Calculated properties

Q: What does HSE06 on r2SCAN+rVV10 geometries give for ZB ZnO containing 16.7% sodium and 16.7% gallium (cation basis) (zero external stress, random alloy modelled by one Zn₃₂Na₈Ga₈O₄₈ SQS) (remark: not checked against measurements)?
A: The energy relative to the wurtzite phase is 5.3 meV per formula unit.